Calculated properties

r2SCAN+rVV10 run on (0001) face of beta-Si3N4 bearing 6.0 NH2 and 6.0 NH species per square nanometre, C atom (in a molecule with no bond to the surface; bonded to 3 H and O; one of 3 alike) of intact adsorbed Si(nPr)(OMe)3, 0.67 nm⁻² coverage finished: r(C-H) = 1.09 Å, r(C-O) = 1.42 Å, height relative to the topmost heavy atom of the surface before adsorption = 2.7 Å
r2SCAN+rVV10 run on low-cristobalite SiO2 (101) facet terminated by single silanols at 4.9/nm², C atom (bonded to 2 H, N and C; one of 6 alike) of intact adsorbed Al(NEt2)3, 0.61 nm⁻² coverage (remark: at best metastable, as a reacted form is lower) finished: r(C-H) = 1.10 Å, r(C-N) = 1.47 Å, d(C–C) = 1.51 Å, height relative to the topmost heavy atom of the surface before adsorption = 2.1 Å
r2SCAN+rVV10 run on bare monoclinic HfO2(-111), C atom (bonded to H and 3 F) of intact adsorbed CHF3, coverage 0.76 per nm² finished: r(C-H) = 1.10 Å, smallest bond length d(C–F) = 1.32 Å, length of the longest carbon–fluorine bond = 1.38 Å, height relative to the topmost heavy atom of the surface before adsorption = 1.7 Å
r2SCAN+rVV10 run on bare amorphous Al2O3, C atom (in C2H5Zn; bonded to 2 H, C and Zn) of reacted ZnEt2 (split into C2H5Zn (on O) and C2H5 (on Al)), coverage 0.90 per nm² (remark: one small patch, and a learned potential made the glass; other products may be lower) finished: r(C-H) = 1.09 Å, d(C–C) = 1.54 Å, r(C-Zn) = 1.93 Å, height relative to the topmost heavy atom of the surface before adsorption = 2.7 Å
r2SCAN+rVV10 run on fluorinated wurtzite ZnO(10-10), with 11.9 F per nm², C atom (bonded to 3 H and Si; one of 2 alike) of intact adsorbed SiMe2(NMe2)2, coverage 0.75 per nm² (remark: the surface is metastable, as it has a lower form; a bond of the surface opens) finished: r(C-H) = 1.09 Å, r(C-Si) = 1.85 Å, height relative to the topmost heavy atom of the surface before adsorption = 3.2 Å